{"formula": "TiZrTaSe6", "sg": "P3m1", "case": "+0.75% biaxial strain in the (0001) plane", "xc": "HSE", "calculated band gap [eV]": 0.0}
{"formula": "LaZnIn2", "sg": "P4/mmm", "xc": "HSE", "calculated band gap [eV]": 0.0}